Task: estimate the B3LYP-D4/C-PCM result for the second intermediate in the aqueous cleavage of the Nb-N bond of NbO(OH)2-NHNbO(OH)2 (a cluster model of the oxidised surface of a nitride of Nb) by H3PO4 (3 further explicit waters, etchant at 1 mol/L, a path on which the metal first binds the new group; at this point: with the bond whole and a new group other than water on the metal).
Answer: Nb–N distance to the leaving group 2.230 Å

Task: estimate the ωB97X-D3(BJ) result for the gas-phase ligand exchange NbH3Cp2 + SiH3N(CH3)2 → NbH2(N(CH3)2)Cp2 + SiH4.
Answer: interatomic distance R(Nb-N) of the newly created bond in the first product 2.09 Å, Mayer bond order between the newly bonded Nb and N atoms in the first product 0.85, Hirshfeld charge of Nb in the first product 0.55 e, distance between the newly bonded Si and H atoms in the second product 1.48 Å, second-product Mayer bond order for the newly created Si–H bond 0.96 and q(Si) (Hirshfeld, second product) 0.29 e

Task: estimate the ωB97X-D3(BJ) result for the product complex of the gas-phase ligand exchange Nb((CH3)3CN)(N(CH3)2)3 + Al(CH3)3 → Nb((CH3)3CN)(N(CH3)2)2(CH3) + Al(N(CH3)2)(CH3)2 (singlet).
Answer: interatomic distance R(Nb-N) for the bond cleaved during the reaction 2.30 Å, niobium-nitrogen bond order from Mayer analysis for the bond that the reaction breaks 0.41, interatomic distance R(Al-C) for the bond cleaved during the reaction 4.57 Å, aluminum-carbon bond order from Mayer analysis for the bond that the reaction breaks 0.00, Nb-C internuclear distance for the bond formed in going from reactants to products 2.21 Å and bond order (Mayer) of the Nb–C bond formed on going from reactants to products 1.11

Task: estimate the ωB97X-D3(BJ) result for gaseous Nb(NH2)⁺ (quartet, cation of: amidoniobium).
Answer: distance between the niobium and nitrogen atoms 1.919 Å

Q: What does ωB97X-D3(BJ) give for gaseous Nb(NMe2)3⁻ (quartet, anion of: tris(dimethylamido)niobium) (remark: a ground state's spin is unsure)?
A: The central atom–ligand distance d(Nb–N) is 2.086 Å and the nitrogen–niobium–nitrogen angle is 120 deg.

Task: estimate the ωB97X-D3(BJ) result for gaseous Nb(NtBu)(OH)2⁻ (singlet, anion of: (tert-butylimido)dihydroxoniobium).
Answer: distance between the niobium and nitrogen atoms 1.774 Å, central atom–ligand distance d(Nb–O) 1.962 Å, angle N-Nb-O 118 deg and oxygen–niobium–oxygen angle 124 deg

Q: What does ωB97X-D3(BJ) give for gaseous Nb(NH2)2 (name: diamidoniobium)?
A: The central atom–ligand distance d(Nb–N) is 1.988 Å and the nitrogen–niobium–nitrogen angle is 137 deg.

Task: estimate the ωB97X-D3(BJ) result for NbF5 + N2H4 → Nb(NH2NH)F4 + HF (gas-phase protonolysis).
Answer: interatomic distance R(Nb-N) of the newly created bond in the first product 1.96 Å, Mayer bond order between the newly bonded Nb and N atoms in the first product 1.35, Hirshfeld charge of Nb in the first product 1.02 e, distance between the newly bonded H and F atoms in the second product 0.93 Å and second-product Mayer bond order for the newly created H–F bond 0.97

Task: estimate the B3LYP-D4/C-PCM result for the second transition state in the aqueous cleavage of the Nb-N bond of NbO(OH)2-NHNbO(OH)2 (a cluster model of the oxidised surface of a nitride of Nb) by HF (3 further explicit waters, etchant at 1 mol/L, a path on which the metal first binds the new group; at this point: Nb-N breaks and H transfer).
Answer: Nb–N distance to the leaving group 3.412 Å and magnitude of the unstable-mode frequency 98 cm^-1

Q: What does ωB97X-D3(BJ) give for gaseous Nb(NEt2)2⁻ (triplet, anion of: bis(diethylamido)niobium)?
A: The central atom–ligand distance d(Nb–N) is 2.014 Å and the nitrogen–niobium–nitrogen angle is 142 deg.

Task: estimate the B3LYP-D4/C-PCM result for the first transition state in the aqueous cleavage of the Nb-N bond of NbO(OH)2-NHNbO(OH)2 (a cluster model of the oxidised surface of a nitride of Nb) by HF with H3O⁺ (3 further explicit waters, etchant at 1 mol/L, its parts already together, a path on which the metal first binds the new group; at this point: Nb-F forms and H transfer).
Answer: Nb–N distance to the leaving group 2.193 Å, magnitude of the unstable-mode frequency 75 cm^-1, forming Nb–F bond distance 2.830 Å and angle between the incoming and leaving groups at the reaction center 88 deg

Task: estimate the ωB97X-D3(BJ) result for gaseous Nb(NtBu)H⁺ (doublet, cation of: (tert-butylimido)hydridoniobium).
Answer: distance between the niobium and nitrogen atoms 1.690 Å, central atom–ligand distance d(Nb–H) 1.737 Å and angle H-Nb-N 95 deg

Task: estimate the ωB97X-D3(BJ) result for gaseous Nb(NH2) (name: amidoniobium).
Answer: distance between the niobium and nitrogen atoms 1.966 Å

Task: estimate the ωB97X-D3(BJ) result for the product complex of the gas-phase silylation Nb((CH3)3CN)(N(CH3)2)3 + SiH4 → Nb((CH3)3CN)(N(CH3)2)2(SiH3) + HN(CH3)2 (singlet).
Answer: interatomic distance R(Nb-N) for the bond cleaved during the reaction 2.41 Å, niobium-nitrogen bond order from Mayer analysis for the bond that the reaction breaks 0.31, interatomic distance R(H-Si) for the bond cleaved during the reaction 2.88 Å, hydrogen-silicon bond order from Mayer analysis for the bond that the reaction breaks 0.00, Nb-Si internuclear distance for the bond formed in going from reactants to products 2.64 Å and bond order (Mayer) of the Nb–Si bond formed on going from reactants to products 0.89

Task: estimate the ωB97X-D3(BJ) result for the vapor-phase conversion of NbI5 to Nb(N(CH3)2)I4 by ligand exchange with SiH3N(CH3)2 (byproduct SiH3I).
Answer: interatomic distance R(Nb-N) of the newly created bond in the first product 1.88 Å, Mayer bond order between the newly bonded Nb and N atoms in the first product 1.33, Hirshfeld charge of Nb in the first product 0.56 e, distance between the newly bonded Si and I atoms in the second product 2.42 Å, second-product Mayer bond order for the newly created Si–I bond 1.14 and q(Si) (Hirshfeld, second product) 0.28 e

Task: estimate the ωB97X-D3(BJ) result for the product complex of the gas-phase ligand exchange Nb(N(CH3)2)5 + AlH3 → NbH(N(CH3)2)4 + AlH2(N(CH3)2) (singlet).
Answer: interatomic distance R(Nb-N) for the bond cleaved during the reaction 2.39 Å, niobium-nitrogen bond order from Mayer analysis for the bond that the reaction breaks 0.36, interatomic distance R(Al-H) for the bond cleaved during the reaction 2.31 Å, aluminum-hydrogen bond order from Mayer analysis for the bond that the reaction breaks 0.07, Nb-H internuclear distance for the bond formed in going from reactants to products 1.75 Å and bond order (Mayer) of the Nb–H bond formed on going from reactants to products 0.82